DFT results

Cd2SeS (space group P3m1) by r2SCAN+rVV10 -> percentage change in lattice constant a for a volume change of 1% 0.35, percent expansion of the c axis for 1% volume expansion 0.31
AgRhS2 (space group R-3m, no. 166), n-type conduction by HSE06+SOC -> maximum PF/τ at room temperature 15 ×10¹⁰ W/(m K² s), maximum PF/τ at 600 K 42 ×10¹⁰ W/(m K² s), maximum PF/τ at 900 K 86 ×10¹⁰ W/(m K² s)
RhGeTe3 (space group R-3, no. 148), 300 K by r2SCAN+rVV10 -> 50% quantile of the κL-weighted phonon frequency distribution for a 100 nm grain size 43 1/cm, 90% quantile of the κL-weighted phonon frequency distribution for a 100 nm grain size 83 1/cm
RbLaS2 (space group R-3m, no. 166) by HSE06 -> high-frequency dielectric constant ε∞ 4.22, index of refraction (n) 2.05, birefringence Δn 0.211, normal-incidence reflectivity from ε∞ 0.119, electronic polarizability 15.0 Å³ per formula unit